aqueous conversion of [Co(NH2OH)3(H2O)3]²⁺ (octahedral, quartet, ligand bound by 1 O on N and 2 amine N, protonated at O on N ×2 and amine N) to [Co(NH2OH)3(H2O)3]²⁺ (octahedral, quartet, ligand bound by 2 O on N and 1 amine N, protonated at O on N and amine N ×2), ligand, in any protonation state: hydroxylamine by ωB97M-V/SMD//B3LYP-D4 with 12 explicit outer waters and a learned potential's vibrations (remark: not checked against measurements; unsure by about 10 kJ/mol) -> standard free energy change ΔG° at 25 °C 11.0 kJ/mol
amorphous InGaZnO4 (cooled at 270 K/ps), H atom (neighbours In at 1.88 Å (which has 5 O), Ga at 2.08 Å (3 O), In at 2.32 Å (3 O); nearest O at 2.72 and 2.74 Å) at an O vacancy holding one H (charge 0; as H on metal; the missing O was bonded to 2 In and 1 Ga; nearest metals In at 2.0 Å, In at 2.1 Å, Ga at 2.2 Å, Ga at 3.4 Å and In at 3.5 Å) by r2SCAN meta-GGA (remark: not checked against measurements; a learned potential made the glass; the structure isn't a minimum in HSE06; this form is never the stable one in HSE06) -> ¹H isotropic hyperfine coupling constant 184 MHz, principal ¹H hyperfine coupling constant of least magnitude 177 MHz, second-strongest principal hyperfine coupling to the hydrogen-1 nucleus 178 MHz, principal value of A(¹H) with the largest magnitude 196 MHz